{"compound": "Zn2In2S5", "space_group": "R3m", "method": "HSE06 with spin–orbit coupling", "intrinsic carrier concentration at 600 K [cm⁻³]": 7.9e+15, "intrinsic carrier concentration at 900 K [cm⁻³]": 2.3e+17}
{"compound": "InGa5As4", "space_group": "R3m", "method": "r2SCAN with spin–orbit coupling", "remark": "The undoped crystal's own electrons and holes change the coefficient by 10 μV/K or more up to 10²⁰ per cm³ at 300 K, up to 10²⁰ at 600 K and up to 10²⁰ at 900 K, and the second set's often at heavier doping and lower temperature too. Those values, of which some even have their sign reversed, hang on the overlap, and on giving electrons and holes the same relaxation time. r2SCAN can close a real gap. HSE06 gives these bands no gap", "intrinsic carrier concentration at room temperature [cm⁻³]": 1.9e+21, "intrinsic carrier concentration at 600 K [cm⁻³]": 1.9e+21, "intrinsic carrier concentration at 900 K [cm⁻³]": 1.9e+21}
{"compound": "TiPtSi", "space_group": "Pnma", "method": "HSE06 with spin–orbit coupling", "intrinsic carrier concentration at room temperature [cm⁻³]": 1.1e+20, "intrinsic carrier concentration at 600 K [cm⁻³]": 2.2e+20, "intrinsic carrier concentration at 900 K [cm⁻³]": 3.9e+20}
{"compound": "LaOSbZn", "space_group": "No. 129", "method": "r2SCAN with spin–orbit coupling", "remark": "The undoped crystal's own electrons and holes change the coefficient by 10 μV/K or more up to 10¹⁹ per cm³ at 300 K, up to 10²⁰ at 600 K and up to 10²⁰ at 900 K, and the second set's often at heavier doping and lower temperature too. Those values, of which some even have their sign reversed, hang on the gap, and on giving electrons and holes the same relaxation time. r2SCAN can close a real gap. HSE06 gives these bands a gap of 0.36 eV", "intrinsic carrier concentration at room temperature [cm⁻³]": 4.8e+18, "intrinsic carrier concentration at 600 K [cm⁻³]": 1.6e+19, "intrinsic carrier concentration at 900 K [cm⁻³]": 3.4e+19}
{"compound": "La4N4OSr", "space_group": "No. 87", "method": "HSE06 with spin–orbit coupling", "intrinsic carrier concentration at 900 K [cm⁻³]": 6.6e+16}
{"compound": "BaCd2Ge2Li2", "space_group": "No. 166", "method": "HSE06 with spin–orbit coupling", "intrinsic carrier concentration at room temperature [cm⁻³]": 8.2e+20, "intrinsic carrier concentration at 600 K [cm⁻³]": 8.5e+20, "intrinsic carrier concentration at 900 K [cm⁻³]": 9.1e+20}
{"compound": "molybdenum ditelluride", "space_group": "No. 187", "method": "HSE06 with spin–orbit coupling", "intrinsic carrier concentration at 600 K [cm⁻³]": 9.2e+14, "intrinsic carrier concentration at 900 K [cm⁻³]": 1.1e+17}
{"compound": "Sb4SiTe7", "space_group": "No. 164", "method": "r2SCAN with spin–orbit coupling", "remark": "The undoped crystal's own electrons and holes change the coefficient by 10 μV/K or more up to 10¹⁸ per cm³ at 300 K, up to 10¹⁹ at 600 K and up to 10²⁰ at 900 K, and the second set's often at heavier doping and lower temperature too. Those values hang on the gap, and on giving electrons and holes the same relaxation time. r2SCAN usually makes a gap too narrow. HSE06 gives these bands a gap of 0.08 eV", "intrinsic carrier concentration at room temperature [cm⁻³]": 1.2e+18, "intrinsic carrier concentration at 600 K [cm⁻³]": 1.1e+19, "intrinsic carrier concentration at 900 K [cm⁻³]": 3.6e+19}
{"compound": "GeIn2S", "space_group": "No. 122", "method": "HSE06 with spin–orbit coupling", "intrinsic carrier concentration at 600 K [cm⁻³]": 2.2e+16, "intrinsic carrier concentration at 900 K [cm⁻³]": 4.4e+17}
{"compound": "zirconium triselenide", "space_group": "No. 63", "method": "HSE06 with spin–orbit coupling", "intrinsic carrier concentration at 600 K [cm⁻³]": 1.6e+16, "intrinsic carrier concentration at 900 K [cm⁻³]": 5.8e+17}
{"compound": "Ge2Mg6Si", "space_group": "No. 71", "method": "HSE06 with spin–orbit coupling", "intrinsic carrier concentration at room temperature [cm⁻³]": 1.6e+15, "intrinsic carrier concentration at 600 K [cm⁻³]": 5.3e+17, "intrinsic carrier concentration at 900 K [cm⁻³]": 5e+18}
{"compound": "Sr2TaO3N", "space_group": "Cmcm", "method": "r2SCAN with spin–orbit coupling", "intrinsic carrier concentration at 900 K [cm⁻³]": 2.1e+16}
{"compound": "MgN2Zr", "space_group": "No. 62", "method": "r2SCAN with spin–orbit coupling", "intrinsic carrier concentration at 900 K [cm⁻³]": 1.2e+15}
{"compound": "HgCd2Te2Se", "space_group": "Cmc21", "method": "r2SCAN with spin–orbit coupling", "remark": "The undoped crystal's own electrons and holes change the coefficient by 10 μV/K or more up to 10¹⁸ per cm³ at 600 K and up to 10¹⁹ at 900 K, and the second set's often at heavier doping and lower temperature too. Those values, of which some even have their sign reversed, hang on the gap, and on giving electrons and holes the same relaxation time. r2SCAN usually makes a gap too narrow. HSE06 gives these bands a gap of 0.78 eV", "intrinsic carrier concentration at room temperature [cm⁻³]": 5e+14, "intrinsic carrier concentration at 600 K [cm⁻³]": 1.2e+17, "intrinsic carrier concentration at 900 K [cm⁻³]": 9.6e+17}
{"compound": "KPrTe2", "space_group": "R-3m", "method": "HSE06", "intrinsic carrier concentration at 900 K [cm⁻³]": 1.1e+15}
{"compound": "Ag4Hg3Se9Sn2", "space_group": "No. 1", "method": "HSE06 with spin–orbit coupling", "intrinsic carrier concentration at 600 K [cm⁻³]": 2.3e+15, "intrinsic carrier concentration at 900 K [cm⁻³]": 1.1e+17}